Simulation summary

According to DLPNO-CCSD(T)/CBS//B3LYP-D4 plus ωB97M-V/SMD solvation, the aqueous oxidation of the Si-Si bond of SiH2(NH2)-SiH3 (a cluster model of silicon-rich nitride) by HO2⁻ (3 additional explicit waters, etchant concentration 1 mol L⁻¹, via a stepwise oxidation mechanism, not the lowest route located) (remark: this method missed its lab check) has an effective activation Gibbs energy at 25 °C (maximum rise above the lowest preceding minimum, reactants included) of 54.1 kJ/mol. According to PBE0-D3(BJ)/SMD//B3LYP-D4, the aqueous oxidation of the Si-Si bond of SiF3-SiH(SiH3)2 (a cluster model of silicon) by peracetic acid (3 further explicit waters, etchant at 1 mol/L, multistep oxidation) (remark: this method missed its lab check) has an effective activation Gibbs energy at 25 °C (maximum rise above the lowest preceding minimum, reactants included) of 39.3 kJ/mol and a log10 of the pseudo-first-order Eyring rate constant per bond in s⁻¹ at 25 °C and 1 mol/L etchant of 5.9. At the ωB97M-V/C-PCM//B3LYP-D4 level, the aqueous cleavage of the Si-N bond of Si(OPO(OH)2)(OH)2-NHSiH3 (a cluster model of nitride in phosphoric acid) by H3PO4 with H3O⁺ (associative mechanism, not the lowest pathway located, 3 additional explicit waters, preformed etchant complex at 1 mol/L) (remark: this method missed its lab check; ωB97M-V's Si-N barriers are far below those from measured etch rates) shows an effective activation Gibbs energy at 25 °C (maximum rise above the lowest preceding minimum, reactants included) of 35.7 kJ/mol. According to ωB97M-V/SMD//B3LYP-D4, the Br2-induced oxidation in water of the Ga–N linkage in a GaCl2(H2O)–NH2 cluster representing GaN (stepwise oxidative pathway, 1 M etchant, 3 added explicit waters) (remark: this method missed its lab check; a lower path may exist; rough, as its top isn't a saddle; the metal has fewer neighbors than in many solids, so may react far more easily than its film; the metal may hold too few waters; ωB97M-V's barriers on metals are below measured ones) has an effective activation Gibbs energy at 25 °C (maximum rise above the lowest preceding minimum, reactants included) of 87.2 kJ/mol and a log10 of the pseudo-first-order Eyring rate constant per bond in s⁻¹ at 25 °C and 1 mol/L etchant of -2.5.